Within rev-vdW-DF2, Mo-doped Rh(100) (one substitutional Mo in the topmost layer) is found to have a height of Mo above the clean surface's top atoms of -0.04 Å, a displacement of Mo from the lattice site of 0.04 Å, a distance from Mo to the nearest Rh of 2.59 Å, a Bader charge of Mo of 0.83 e and a largest displacement of a host atom of 0.04 Å.
Within rev-vdW-DF2, substitutional Mo at a site 2.4 Å below the Al(111) surface is found to have a height of Mo above the clean surface's top atoms of -2.42 Å, a displacement of Mo from the lattice site of 0.03 Å, a distance from Mo to the nearest Al of 2.79 Å, a Bader charge of Mo of -1.23 e and a largest displacement of a host atom of 0.13 Å.
Within rev-vdW-DF2, Mo_Si in CoSi(100) (Co/Si-terminated, site depth 3.0 Å) is found to have a height of Mo above the clean surface's top atoms of -2.95 Å, a displacement of Mo from the lattice site of 0.05 Å, a distance from Mo to the nearest Co of 2.40 Å, a distance from Mo to the nearest Si of 2.68 Å, a Bader charge of Mo of 0.67 e and a largest displacement of a host atom of 0.17 Å.
Within rev-vdW-DF2, the Mo_Al defect 2.2 Å beneath the Al/Rh-terminated (110) surface of RhAl is found to have a height of Mo above the clean surface's top atoms of -2.03 Å, a displacement of Mo from the lattice site of 0.15 Å, a distance from Mo to the nearest Rh of 2.46 Å, a Bader charge of Mo of 0.89 e and a largest displacement of a host atom of 0.09 Å.